DFT results

| crystal | symmetry | case | theory | remark | result |
|---|---|---|---|---|---|
| rhombohedral La3Au2 | R-3c | - | OFR2 | - | near-Fermi-level density of states (DOS, window half-width ≈ 0.2 eV) 1.134 states/eV per atom; structural energy difference relative to the I4/mmm form 49.67 meV per atom |
| Li2ZnSn | F-43m | - | SevenNet-0 (machine-learned potential) | - | Voigt–Reuss–Hill shear modulus 5.92 GPa; E_VRH 16.93 GPa; elastic constant C11 41.66 GPa; elastic constant C12 39.63 GPa; elastic constant C44 15.21 GPa; Poisson's ratio (Voigt–Reuss–Hill average) 0.430 |
| monoclinic TiCrPd4 | C2/m | - | r²SCAN | not the ground state | net magnetic moment μ 0.52 μ_B/atom |
| Sr4In2C | I41/amd | - | r²SCAN | - | unit-cell parameter a 5.296 Å; length of lattice vector c 32.05 Å; D_calc 4.375 g/cm3; average nearest-neighbor distance 2.860 Å |
| Ag5Al2 | P-1 | - | r²SCAN | - | near-Fermi-level density of states (DOS, window half-width ≈ 0.2 eV) 0.256 states/eV per atom |
| tetragonal Ti4NbCo5 | P4/mmm | under 16 GPa pressure | r²SCAN | - | theoretical band gap 0.00 eV |
| orthorhombic Zn3STe2 | C222 | (001) biaxial strain, ε = -0.75% | r²SCAN | - | theoretical minimum direct band gap 0.885 eV |
| triclinic PbSnTe2 | P1 | - | rev-vdW-DF2 | - | D_calc 7.342 g/cm3; average nearest-neighbor distance 2.993 Å; unit-cell parameter a 8.111 Å; b-axis lattice constant 8.117 Å; length of lattice vector c 9.043 Å |